Computed values

Compound & Symmetry & System & Functional & Remark & Result \\
\hline
gallium zinc oxide (amorphous, 5 Ga per 1 Zn) & - & O atom (bonded to 2 Ga and 1 Zn; 3.69 Å from the defect) at interstitial H (charge +1; as a hydroxyl; nearest metals Ga at 2.3 Å, Ga at 2.4 Å, Ga at 2.6 Å, Zn at 2.6 Å and Ga at 3.1 Å) & HSE06 on r²SCAN geometries & such values missed their lab check; a learned potential made the glass & ¹⁷O NMR quadrupolar coupling parameter C_Q 5.39 MHz \\
cubic Rh & Fm$\bar{3}$m & freestanding 3.95-nm-thick (111)-oriented thin film, number of atomic layers N = 18 & RPBE on rescaled r²SCAN geometries & functionals differ widely on its moments & largest atomic moment, m$_{max}$ 0.00 μ_B \\
monoclinic ZrO2 & P21/c & Sc on Zr's site next to Ta on Zr's site, charge -1, spin 1/2, about C1 symmetry, nucleus: O with 1 Zr at 2.02 Å, 1 Ta at 2.03 Å and 1 Sc at 2.17 Å, 2.03 Å from the atom with the most spin & HSE & - & smallest-magnitude principal value of the ¹⁷O hyperfine tensor -0.48 MHz; ¹⁷O HFC principal value A$_{ii}$ (second largest in magnitude) 7.47 MHz; oxygen-17 hyperfine interaction tensor eigenvalue farthest from zero 8.20 MHz; core-polarisation term of the isotropic ¹⁷O HFCC 0.11 MHz \\
C2* → 2 C* on the Si-terminated Mo$_5$Si$_3$(110) surface & - & - & harmonic transition-state theory on rev-vdW-DF2 & this method missed its lab check on barriers & log10 of the rate constant of the forward reaction in s⁻¹ at 200 °C -5.4; log10 of the rate constant of the forward reaction in s⁻¹ at 300 °C -2.3; log10 of the rate constant of the forward reaction in s⁻¹ at 400 °C 0.0; log10 of the reverse rate coefficient in s⁻¹ per surface site at 300 °C, for unit coverages of the reacting species -1.4 \\
gallium zinc oxide (amorphous, 1 Ga per 1 Zn) & - & Zn atom (bonded to 4 O; 3.23 Å from the defect) at an O vacancy (charge 0; the missing O was bonded to 2 Ga and 1 Zn; nearest metals Ga at 1.4 Å, Zn at 1.8 Å, Ga at 2.0 Å, Zn at 3.1 Å and Zn at 3.2 Å) & r²SCAN & such values missed their lab check; a learned potential made the glass & ⁶⁷Zn quadrupole coupling constant (C_Q) -20.0 MHz; asymmetry parameter of the nuclear quadrupole interaction 0.60 \\
cubic Y$_2$O$_3$ & Ia$\bar{3}$ & complex formed by a substitutional Zr impurity at the Y site and a substitutional Al impurity at the Y site (ZrY–AlY), charge 0, spin 1/2, on the Y site with 6 O at a mean 2.28 Å and the Y site with 6 O at a mean 2.28 Å, about C1 symmetry, nucleus: Zr with 6 O at 2.01 to 2.23 Å, part of the defect, 6.01 Å from the atom with the most spin & PBEsol on HSE06 geometries & hardly checked against measurements for such a metal; the isotropic part is numerically unsure by about 3 MHz; the isotropic part lacks core polarization & ⁹¹Zr Fermi contact term A$_{iso}$ -1.02 MHz \\
reaction Si2H6* + Cl* → SiH3SiH2* + HCl* on Ni-terminated δ-Ni2Si(100) (axes b < a < c) precovered with 5.7 Cl per nm² & - & slab area 1.05 × 10⁻¹⁴ cm² per cell & r²SCAN+rVV10//rev-vdW-DF2 & the same calculation in rev-vdW-DF2 missed its lab check on clean surfaces' barriers; the layer rearranges into a higher form than its reference, and a lower one may exist; it may split as it lands & activation energy relative to the separately adsorbed reactants 1.75 eV \\
CoCl + SiCl$_4$ abstraction channel of the gas-phase CoCl$_2$ + SiCl$_3$ reaction & - & - & r²SCAN-D4//ωB97X-D3(BJ) & the same calculation in ωB97M-V missed its lab check on activation energies; the saddle lies below the separated products & enthalpic barrier at 298 K from infinitely separated reactants along the triplet reaction path -133.2 kJ mol⁻¹ \\
surface reaction CH$_3$CH$_2$OH_ads → CH$_2$CH$_2$OH_ads + H_ads on Ru(0001) with 9.8 × 10¹⁴ cm⁻² of preadsorbed CO & - & slab area 1.02 × 10⁻¹⁴ cm² per cell & harmonic transition-state theory on rev-vdW-DF2 & this method missed its lab check on clean surfaces' barriers & log10 of the rate constant of the forward reaction in s⁻¹ at 200 °C 2.3; log10 of the rate constant of the forward reaction in s⁻¹ at 300 °C 4.0; log10 of the rate constant of the forward reaction in s⁻¹ at 400 °C 5.3; log10 of the reverse rate coefficient in s⁻¹ per surface site at 300 °C, for unit coverages of the reacting species 3.8 \\
amorphous In-Ga-Zn-O (In:Ga:Zn = 2:1:3) & - & O atom (bonded to 2 Ga and 1 Zn; 3.36 Å from the defect) at interstitial H (charge -1; as a hydroxyl; nearest metals Zn at 2.3 Å, Zn at 2.3 Å, Zn at 2.5 Å, Zn at 2.6 Å and Zn at 2.8 Å) & r²SCAN & such values missed their lab check; a learned potential made the glass; metals trap two of the electrons, and in HSE06 such forms are almost never as stable as charge +1; includes a lasting rearrangement of the glass & ¹⁷O NMR quadrupolar coupling parameter C_Q 4.91 MHz; asymmetry parameter of the nuclear quadrupole interaction 0.42 \\
bare Cu(111) & - & band of the bend of NH bonded to C and two Cu (the 3rd highest in wavenumber of 4 such; one mode per cell) at the reacting site after the step aniline → NHPh* + H* (aniline dissociates at a bond to H), 0.9 nm² cell & r²SCAN+rVV10 & not checked against measurements; the product may have lower forms & IR band intensity per simulation cell (electric field along the surface normal) 10 km/mol \\
P substituting for Sc at the coincidence interface of Al3Sc(111) with Ta-terminated WC-type TaN(0001) & - & one solute atom per 0.87 nm², matched at 1:4 surface cells, rotated by 0°, TaN strained by -1.6% and -1.6% & GGA-PBEsol & the same calculation in r2SCAN missed its lab check; an idealized interface, with no sites tried inside the TaN; the conductor would break within itself first & Δ(2γ_int) per solute atom in the Rice-Wang model, solute on the Al$_3$Sc fracture surface (negative = embrittling) 0.32 eV \\